{"formula": "monoclinic Zn2InVO6", "sg": "C2/c", "xc": "r²SCAN shifted to the HSE06 gap", "onset of direct absorption at 1 per μm [eV]": 4.13, "calculated onset above band gap [eV]": 0.08, "onset of direct absorption at 10 per μm [eV]": 4.43, "direct absorption at 589 nm [per μm]": 0.00, "efficiency of an ideal solar cell 0.5 μm thick by direct absorption [%]": 0.0}
{"formula": "triclinic C24H36N2NiO8", "sg": "P1", "xc": "r²SCAN+rVV10 shifted to the HSE06 gap", "onset of direct absorption at 1 per μm [eV]": 5.59, "calculated onset above band gap [eV]": 0.62, "onset of direct absorption at 10 per μm [eV]": 6.42, "direct absorption at 589 nm [per μm]": 0.00, "efficiency of an ideal solar cell 0.5 μm thick by direct absorption [%]": 0.0}